DFT results

- MgHg4Se2Te3 in R3m: DFT (PBEsol) frequency of the lowest Γ-point optical mode (negative values denote imaginary frequencies) 16.08 1/cm
- In3GaP2Sb2 in C2, (100) biaxial strain, ε∥ = +3%, ε⊥ = 0: MACE-MPA-0 (machine-learned potential) frequency of the lowest Γ-point optical mode (negative values denote imaginary frequencies) 56.61 1/cm
- Y3Ag2Ga in P4/mmm: DFT (PBEsol) frequency of the lowest Γ-point optical mode (negative values denote imaginary frequencies) 67.57 1/cm
- Ti3Cu4Si2 in P-62m: DFT (PBEsol) frequency of the lowest Γ-point optical mode (negative values denote imaginary frequencies) 135.0 1/cm
- Al3PSb2 in P3m1: r2SCAN meta-GGA frequency of the lowest Γ-point optical mode (negative values denote imaginary frequencies) 50.87 1/cm, direction-averaged lattice contribution to the thermal conductivity at 300 K 28.87 W/(m·K), κph(300 K) perpendicular to the c axis 30.55 W/(m·K), lattice contribution to the c-axis thermal conductivity at 300 K 25.50 W/(m·K), Tr(κL)/3 at 300 K with zero isotopic mass variance 29.41 W/(m·K)
- HgZnSn2Sb4 in I-4: GAM frequency of the lowest Γ-point optical mode (negative values denote imaginary frequencies) 33.26 1/cm
- Cs3ClBr2 in P-3m1: vdW-DF3-opt2 frequency of the lowest Γ-point optical mode (negative values denote imaginary frequencies) 42.15 1/cm
- LuIr4Au in F-43m: HSE06 hybrid DFT frequency of the lowest Γ-point optical mode (negative values denote imaginary frequencies) -53.39 1/cm
- Zn5SSe4 in R3m: DFT (PBEsol) frequency of the lowest Γ-point optical mode (negative values denote imaginary frequencies) 37.88 1/cm
- TiIrGe in P-6m2, under uniaxial strain of -1.5% in the [0001] direction: PET-OMat-S (machine-learned potential) frequency of the lowest Γ-point optical mode (negative values denote imaginary frequencies) 101.8 1/cm
- CsRb5C2O6F2 in Pm: DFT (PBEsol) frequency of the lowest Γ-point optical mode (negative values denote imaginary frequencies) -51.88 1/cm, average high-frequency dielectric constant 2.483, direction-averaged n(0) 1.576
- Li3Tl in Fm-3m, at 3 GPa: HSEsol frequency of the lowest Γ-point optical mode (negative values denote imaginary frequencies) 219.2 1/cm
- In2NP in P3m1, at p = 1.5 GPa: r2SCAN meta-GGA frequency of the lowest Γ-point optical mode (negative values denote imaginary frequencies) 31.34 1/cm
- NiZnGa in Amm2: PET-OMat-S (machine-learned potential) frequency of the lowest Γ-point optical mode (negative values denote imaginary frequencies) 56.67 1/cm
- La2Rh2AlSi in P4mm, constrained to the La2Co2AlSi lattice: DFT (PBEsol) frequency of the lowest Γ-point optical mode (negative values denote imaginary frequencies) 94.99 1/cm
- Sn2PtS3Se3 in P3m1: PET-OMat-S+D3(BJ) (machine-learned potential) frequency of the lowest Γ-point optical mode (negative values denote imaginary frequencies) 27.76 1/cm
- Mg2Pt5Cu in I4/mmm: PET-OMAD-S (machine-learned potential) frequency of the lowest Γ-point optical mode (negative values denote imaginary frequencies) 79.23 1/cm
- KNaOsO4 in I-4: WC frequency of the lowest Γ-point optical mode (negative values denote imaginary frequencies) 105.7 1/cm
- Cu2AgZn in P4/mmm, constrained to the Pd2AgZn lattice: DFT (PBEsol) frequency of the lowest Γ-point optical mode (negative values denote imaginary frequencies) 91.44 1/cm
- CoPt2Ni in P2/m, biaxial ε∥ = +2.4%, (001) plane: SevenNet-l3i5 (machine-learned potential) frequency of the lowest Γ-point optical mode (negative values denote imaginary frequencies) 51.15 1/cm
- CuGeP2 in I-42d, biaxial ε∥ = +2%, (001) plane: r2SCAN meta-GGA frequency of the lowest Γ-point optical mode (negative values denote imaginary frequencies) 107.4 1/cm
- Ir2PtNi in I-4m2, (001) biaxial strain, ε∥ = +1.5%, ε⊥ = 0: PET-OMat-S (machine-learned potential) frequency of the lowest Γ-point optical mode (negative values denote imaginary frequencies) 123.9 1/cm
- GdAuZn2Ga in I-4m2: HSE06 hybrid DFT frequency of the lowest Γ-point optical mode (negative values denote imaginary frequencies) 51.70 1/cm
- ScZrV2Bi2 in I4mm: DFT (PBEsol) frequency of the lowest Γ-point optical mode (negative values denote imaginary frequencies) 70.08 1/cm
- BaPdTe in I41md: PET-OMAD-S (machine-learned potential) frequency of the lowest Γ-point optical mode (negative values denote imaginary frequencies) 48.45 1/cm
- beta-tin in I41/amd, under uniaxial strain of +1% in the [100] direction: SevenNet-l3i5 (machine-learned potential) frequency of the lowest Γ-point optical mode (negative values denote imaginary frequencies) 42.99 1/cm
- B2AsN in P-4m2, at 8 GPa: GFN1-xTB (tight binding) frequency of the lowest Γ-point optical mode (negative values denote imaginary frequencies) 313.5 1/cm
- Hg2Mg2Se3Te in P-4m2, biaxial ε∥ = -1.6%, (100) plane: DFT (PBEsol) frequency of the lowest Γ-point optical mode (negative values denote imaginary frequencies) 13.05 1/cm
- orthorhombic Ag3Sn, (001) biaxial strain, ε∥ = +2%, ε⊥ = 0: DFT (PBEsol) frequency of the lowest Γ-point optical mode (negative values denote imaginary frequencies) 62.74 1/cm
- MgPtPdSi in F-43m: HSE06 hybrid DFT frequency of the lowest Γ-point optical mode (negative values denote imaginary frequencies) 90.88 1/cm
- BeMgZn2S4 in P-42m, biaxial ε∥ = -1.5%, (100) plane: r2SCAN meta-GGA frequency of the lowest Γ-point optical mode (negative values denote imaginary frequencies) 93.98 1/cm, average high-frequency dielectric constant 4.899, direction-averaged n(0) 2.213
- InGa5Sb6 in R3: DFT (PBEsol) frequency of the lowest Γ-point optical mode (negative values denote imaginary frequencies) 34.69 1/cm